Computed values

When Fe₄LaSi₂ [I4/mmm, no. 139] is calculated with r2SCAN (remark: the magnetic order is undecided), the total magnetic moment per atom is 0.00 μ_B/atom.